Calculated properties

| compound | symmetry | theory | result |
|---|---|---|---|
| Sr4PtAu | P4/mmm | PBEsol | elastic constant C<sub>33</sub> 66.86 GPa; elastic constant C<sub>44</sub> 3.76 GPa; Voigt-Reuss-Hill Poisson ratio ν<sub>VRH</sub> 0.361; longitudinal acoustic velocity (polycrystalline average) 2.705 km s⁻¹; transverse elastic wave velocity in the polycrystal 1.263 km s⁻¹; Debye temperature derived from elastic moduli 130.9 K |
| AlZr<sub>6</sub>Mg | P4/mmm | HSE06 | elastic constant C<sub>33</sub> 143.4 GPa; elastic constant C<sub>44</sub> 65.69 GPa; Voigt-Reuss-Hill Poisson ratio ν<sub>VRH</sub> 0.259; longitudinal acoustic velocity (polycrystalline average) 5.313 km s⁻¹; transverse elastic wave velocity in the polycrystal 3.030 km s⁻¹; Debye temperature derived from elastic moduli 360.0 K |
| Cu<sub>2</sub>CaSi<sub>2</sub>N | I4/mmm | PBEsol | elastic constant C<sub>33</sub> 284.6 GPa; elastic constant C<sub>44</sub> 53.97 GPa; Voigt-Reuss-Hill Poisson ratio ν<sub>VRH</sub> 0.319; longitudinal acoustic velocity (polycrystalline average) 6.298 km s⁻¹; transverse elastic wave velocity in the polycrystal 3.250 km s⁻¹; Debye temperature derived from elastic moduli 444.3 K |
| Ti<sub>4</sub>Mg<sub>2</sub>CN | P-3m1 | PBEsol | elastic constant C<sub>33</sub> 200.1 GPa; elastic constant C<sub>44</sub> 35.72 GPa; Voigt-Reuss-Hill Poisson ratio ν<sub>VRH</sub> 0.259; longitudinal acoustic velocity (polycrystalline average) 7.120 km s⁻¹; transverse elastic wave velocity in the polycrystal 4.063 km s⁻¹; Debye temperature derived from elastic moduli 548.0 K |
| AlCu<sub>2</sub>Pt<sub>2</sub> | I4/mmm | PBEsol | elastic constant C<sub>33</sub> 208.6 GPa; elastic constant C<sub>44</sub> 108.4 GPa; Voigt-Reuss-Hill Poisson ratio ν<sub>VRH</sub> 0.349; longitudinal acoustic velocity (polycrystalline average) 4.624 km s⁻¹; transverse elastic wave velocity in the polycrystal 2.226 km s⁻¹; Debye temperature derived from elastic moduli 315.5 K |
| BiCu<sub>2</sub>LaO<sub>2</sub>Se<sub>2</sub> | P4mm | PBEsol | elastic constant C<sub>33</sub> 100.5 GPa; elastic constant C<sub>44</sub> 25.56 GPa; Voigt-Reuss-Hill Poisson ratio ν<sub>VRH</sub> 0.328; longitudinal acoustic velocity (polycrystalline average) 4.016 km s⁻¹; transverse elastic wave velocity in the polycrystal 2.032 km s⁻¹; Debye temperature derived from elastic moduli 263.1 K |
| Mg2Pd3Zn | P4/mmm | HSE06 | elastic constant C<sub>33</sub> 143.8 GPa; elastic constant C<sub>44</sub> 64.05 GPa; Voigt-Reuss-Hill Poisson ratio ν<sub>VRH</sub> 0.308; longitudinal acoustic velocity (polycrystalline average) 4.724 km s⁻¹; transverse elastic wave velocity in the polycrystal 2.488 km s⁻¹; Debye temperature derived from elastic moduli 334.2 K |
| ZrHfB<sub>4</sub> | P6/mmm | HSE06 | elastic constant C<sub>33</sub> 479.0 GPa; elastic constant C<sub>44</sub> 279.6 GPa; Voigt-Reuss-Hill Poisson ratio ν<sub>VRH</sub> 0.119; longitudinal acoustic velocity (polycrystalline average) 8.374 km s⁻¹; transverse elastic wave velocity in the polycrystal 5.507 km s⁻¹; Debye temperature derived from elastic moduli 833.2 K |
| MgGeN2 | I-42d | r2SCAN | elastic constant C<sub>33</sub> 194.3 GPa; elastic constant C<sub>44</sub> 147.1 GPa; highest Gamma-point phonon wavenumber of the calculated cell 753.2 cm^-1; Voigt-Reuss-Hill Poisson ratio ν<sub>VRH</sub> 0.274; longitudinal acoustic velocity (polycrystalline average) 7.974 km s⁻¹; transverse elastic wave velocity in the polycrystal 4.453 km s⁻¹ |
| Hf5BN4 | I4/m | PBEsol | elastic constant C<sub>33</sub> 578.3 GPa; elastic constant C<sub>44</sub> 157.6 GPa; Voigt-Reuss-Hill Poisson ratio ν<sub>VRH</sub> 0.215; longitudinal acoustic velocity (polycrystalline average) 6.100 km s⁻¹; transverse elastic wave velocity in the polycrystal 3.675 km s⁻¹; Debye temperature derived from elastic moduli 531.1 K |
| Pd<sub>6</sub>ScSb | P4/mmm | PBEsol | elastic constant C<sub>33</sub> 245.7 GPa; elastic constant C<sub>44</sub> 87.28 GPa; Voigt-Reuss-Hill Poisson ratio ν<sub>VRH</sub> 0.329; longitudinal acoustic velocity (polycrystalline average) 4.966 km s⁻¹; transverse elastic wave velocity in the polycrystal 2.507 km s⁻¹; Debye temperature derived from elastic moduli 335.4 K |
| Y<sub>3</sub>PSe<sub>2</sub> | P-3m1 | PBEsol | elastic constant C<sub>33</sub> 125.9 GPa; elastic constant C<sub>44</sub> 73.86 GPa; free-carrier plasma energy averaged over all directions 5.372 eV; Drude ħω_p (ab-plane component) 5.373 eV; intraband plasma energy for polarisation parallel to the c axis 5.371 eV; orientationally averaged ρλ figure of merit 14.05 10⁻¹⁶ Ω m² |
| Al<sub>2</sub>PAs | R-3m | PBEsol | elastic constant C<sub>33</sub> 148.1 GPa; elastic constant C<sub>44</sub> 59.35 GPa; Voigt-Reuss-Hill Poisson ratio ν<sub>VRH</sub> 0.280; longitudinal acoustic velocity (polycrystalline average) 6.507 km s⁻¹; transverse elastic wave velocity in the polycrystal 3.596 km s⁻¹; Debye temperature derived from elastic moduli 464.1 K |
| Sn<sub>2</sub>LaMg | P4/mmm | optPBE-vdW | elastic constant C<sub>33</sub> 94.56 GPa; elastic constant C<sub>44</sub> 30.89 GPa; Voigt-Reuss-Hill Poisson ratio ν<sub>VRH</sub> 0.268; longitudinal acoustic velocity (polycrystalline average) 3.783 km s⁻¹; transverse elastic wave velocity in the polycrystal 2.131 km s⁻¹; Debye temperature derived from elastic moduli 233.7 K |
| NbW<sub>4</sub>Ta<sub>2</sub> | R-3m | PBEsol | elastic constant C<sub>33</sub> 387.0 GPa; elastic constant C<sub>44</sub> 115.0 GPa; Voigt-Reuss-Hill Poisson ratio ν<sub>VRH</sub> 0.333; longitudinal acoustic velocity (polycrystalline average) 4.831 km s⁻¹; transverse elastic wave velocity in the polycrystal 2.420 km s⁻¹; Debye temperature derived from elastic moduli 318.3 K |
| Al<sub>2</sub>PtSrSi | I4mm | PBEsol | elastic constant C<sub>33</sub> 163.2 GPa; elastic constant C<sub>44</sub> 53.61 GPa; free-carrier plasma energy averaged over all directions 4.824 eV; Drude ħω_p (ab-plane component) 5.088 eV; intraband plasma energy for polarisation parallel to the c axis 4.247 eV; orientationally averaged ρλ figure of merit 14.19 10⁻¹⁶ Ω m² |